DFT results

rev-vdW-DF2 gives CH3OH adsorbed on Mo(110) with a precoverage of 4.5 N(CH3)2 nm⁻² (periodic surface cell of 1.12 square nanometres) a net adsorbate charge (Bader partitioning of the electron density) of -0.03 e, a work function change upon adsorption, ΔΦ of -0.02 eV and a harmonic ν_max of the adsorbate of 3514 cm⁻¹.

rev-vdW-DF2 predicts that H2 on Ir(111) with 5.8 preadsorbed N atoms per nm² (periodic surface cell of 1.03 square nanometres) (remark: a stray imaginary mode, so a lower structure may lie near) has a net adsorbate charge (Bader partitioning of the electron density) of 0.00 e, a work function change upon adsorption, ΔΦ of -0.05 eV and a harmonic ν_max of the adsorbate of 4255 cm⁻¹.

rev-vdW-DF2 gives Co(CO)3(NO) adsorbed on the CH3-precovered (4.4 nm⁻²), Al/Co-terminated CoAl(110) surface (periodic surface cell of 0.91 square nanometres) (remark: the layer rearranges into a higher form than its reference, and a lower one may exist) a net adsorbate charge (Bader partitioning of the electron density) of -2.15 e, a work function change upon adsorption, ΔΦ of 1.30 eV and a harmonic ν_max of the adsorbate of 2023 cm⁻¹.

rev-vdW-DF2 predicts that OC(O)CHCO adsorbed on the Rh(100) surface has a net adsorbate charge (Bader partitioning of the electron density) of -1.20 e, a ΔΦ (after minus before adsorption) at one adsorbate per 1.16 nm² of -0.03 eV and a harmonic ν_max of the adsorbate of 3081 cm⁻¹.

rev-vdW-DF2 gives atomic I adsorbed on Ru(0001) precovered with 1.3 PhEt per nm² (1.59 nm² cell, PhEt: ethylbenzene) a net adsorbate charge (Bader partitioning of the electron density) of -0.20 e, a work function change upon adsorption, ΔΦ of -0.09 eV and a harmonic ν_max of the adsorbate of 123 cm⁻¹.

r²SCAN+rVV10 predicts that WF6/F-covered GaN(0001), 3 F per 4 top Ga (molecular adsorption, coverage 0.95 nm⁻²) (remark: the slab has an unscreened polarization field; a bond of the surface opens) has a Bader net charge on the adsorbed molecule or its fragments of -0.04 e and an adsorbate-induced shift of the vacuum level of -0.53 eV.

rev-vdW-DF2 gives atomic Cl adsorbed on Si-terminated tetragonal MoSi2(112) precovered with 5.6 I per nm² (1.24 nm² cell) (remark: the surface itself rearranges; the search may have missed a lower arrangement of the layer) a net adsorbate charge (Bader partitioning of the electron density) of -0.74 e, a work function change upon adsorption, ΔΦ of -0.06 eV and a harmonic ν_max of the adsorbate of 314 cm⁻¹.

rev-vdW-DF2 predicts that SiH3SiHSiH3 adsorbed on the CO-precovered (3.4 nm⁻²), Co/Si-terminated CoSi(100) surface (periodic surface cell of 1.17 square nanometres) (remark: an adsorbate has partly split) has a net adsorbate charge (Bader partitioning of the electron density) of 0.17 e, a work function change upon adsorption, ΔΦ of -0.16 eV and a harmonic ν_max of the adsorbate of 2148 cm⁻¹.

r²SCAN+rVV10 gives SiMe2(NMe2)2 adsorbed on bare MgO(100) (coverage 0.71 per nm², intact) a Bader net charge on the adsorbed molecule or its fragments of -0.10 e and an adsorbate-induced shift of the vacuum level of -0.66 eV.

rev-vdW-DF2 predicts that CoCp(CO)2 adsorbed on Si-terminated CoSi2(111) precovered with 6.1 I per nm² (periodic surface cell of 1.49 square nanometres) (remark: the search may have missed a lower arrangement of the layer) has a net adsorbate charge (Bader partitioning of the electron density) of 0.02 e, a work function change upon adsorption, ΔΦ of -0.36 eV and a harmonic ν_max of the adsorbate of 3166 cm⁻¹.

rev-vdW-DF2 gives SiH3N(CH3)2 adsorbed on Si-terminated PtSi(011) (axes b < a < c) carrying 6.3 preadsorbed Cl per nm² (periodic surface cell of 1.58 square nanometres) a net adsorbate charge (Bader partitioning of the electron density) of 0.11 e, a work function change upon adsorption, ΔΦ of -0.35 eV and a harmonic ν_max of the adsorbate of 3016 cm⁻¹.

rev-vdW-DF2 predicts that RhCl3 adsorbed on Si-terminated MnP-type RhSi(011) (axes b < a < c) precovered with 7.6 Cl per nm² (periodic surface cell of 1.58 square nanometres) (remark: the layer rearranges into a higher form than its reference, and a lower one may exist; an adsorbed state may be short-lived) has a net adsorbate charge (Bader partitioning of the electron density) of -1.43 e, a work function change upon adsorption, ΔΦ of -0.04 eV and a harmonic ν_max of the adsorbate of 314 cm⁻¹.